Within DFT-PBEsol, orthorhombic Mo2 Nb1 (Fmmm, orthorhombic) (remark: without LO-TO splitting) is found to have a highest zone-center phonon of 239 cm-1.